DFT results

orthorhombic Sc3GaN4 [Cmmm] by HSE06 hybrid DFT -> cell volume per atom 10.9 A^3/atom
monoclinic Pb2Sn2Te3Se [Cm] by DFT (PBEsol) -> enthalpy of formation -0.36 eV per atom
monoclinic Ca3YPt4Cd2 [C2] by r²SCAN+SOC (remark: doubtful: it includes the strain energy of another functional's geometry) -> enthalpy of formation -0.91 eV per atom
cristobalite-type AlPO4 [I-4] by HSE06+BSE -> lowest direct exciton binding energy 1.562 eV, n(589 nm) with excitonic effects 1.548; vs observed: AlPO4 (berlinite): refractive index 1.529 (at 589 nm, single tabulated index)
Bi3PS2 [Immm] by DFT-LDA -> wavenumber of the lowest-lying optical phonon at the Brillouin zone centre (negative if imaginary) -51.32 cm-1
trigonal HfCrSi2C4 [P3m1] by HSE06 hybrid DFT (remark: doubtful: the cell is unstable against strain in DFT) -> stiffness matrix element C11 342.7 GPa, stiffness matrix element C12 109.4 GPa, stiffness matrix element C13 98.94 GPa, stiffness matrix element C33 369.2 GPa, stiffness matrix element C44 -13.59 GPa
orthorhombic Ti3In [Pmmn] by DFT (PBEsol) -> electrical resistivity at 300 K 72.7 uOhm cm
triclinic MgGa2Se3Te [P1], +0.75% uniaxial strain along [010] by DFT (PBEsol) (remark: without LO-TO splitting) -> top zone-centre optical mode 275 cm-1
Al6PAs4Sb [P3m1] by DFT-LDA -> theoretical Eg^dir 0.503 eV
NbOBr2I [C2/m] by rVV10 -> cell volume per atom 27.9 A^3/atom
hexagonal InGaSSe [P63mc] by r²SCAN+D3(BJ)-ATM -> enthalpy of formation -0.68 eV per atom
Ti2GeC MAX phase by HSE06 hybrid DFT -> cell volume per atom 13.1 A^3/atom
trigonal Hf2ZrS4Te2 [P3m1], at 4 GPa by HSE03 -> theoretical Eg 0.00 eV
AlB2 [P6/mmm], +2.4% uniaxial strain along [11-20] by MACE-MPA-0 (machine-learned potential) -> wavenumber of the lowest-lying optical phonon at the Brillouin zone centre (negative if imaginary) 227.5 cm-1
monoclinic Pd4AuIn [C2/m], at 9 GPa by DFT (PBEsol) -> cell volume per atom 15.0 A^3/atom
tetragonal SrTiPt2Ga [I-4m2], -1.5% biaxial strain in the (001) plane by PET-OMAD-S (machine-learned potential) -> wavenumber of the lowest-lying optical phonon at the Brillouin zone centre (negative if imaginary) 94.74 cm-1